Formula	Space group	System	Theory	Remark	Result	measured
R8 Si	R-3	-	PET-OMat-S (machine-learned potential)	-	transverse sound velocity vt of the polycrystalline aggregate 4.648 km/s; Debye temperature from elastic constants 581.0 K	Si (Fd-3m): transverse speed of sound 5.34 km/s; Si (phase not stated): Debye temperature 645 K (low-temperature value)
double perovskite Ba2NaReO6	-	-	HSE	-	calculated lowest direct bandgap 3.186 eV	-
La2RuCuSb4	P-4m2, #115	-	PET-OMat-S (machine-learned potential)	-	GH 19.67 GPa; modulus of elasticity (Hill average) 53.56 GPa; elastic constant C11 101.2 GPa; elastic constant C12 41.91 GPa; elastic constant C13 52.56 GPa; elastic constant C33 82.99 GPa	-
BeCdSeTe	Amm2, #38	-	GGA-PBEsol	-	average DOS within approximately ±0.2 eV of the Fermi level 0.170 states/eV per atom; average vF 4.190 10⁵ m/s	-
ordered AlP0.5Sb0.5	R3m, #160	+2% biaxial strain in the (0001) plane	GGA-PBE	without LO-TO splitting	highest phonon wavenumber at q = 0 (without LO–TO splitting) 404 cm⁻¹	-
ZrTiSn2Se8	P2/m, #10	-	PBE+D3(BJ)	-	lattice parameter along the a axis 5.918 Å; unit cell dimension b 3.718 Å; cell length c 13.26 Å; theoretical density 5.741 g/cm3; ⟨dNN⟩ 2.646 Å; lattice angle β of the conventional cell 91.22 deg	-
CsRbGe2I6	Pm, #6	-	GGA-PBEsol	-	bulk elastic modulus 8 GPa	-
AlInGa2O6	P-3m1, #164	-	r²SCAN	doubtful: it includes the strain energy of another functional's geometry	E_f -2.17 eV/atom	-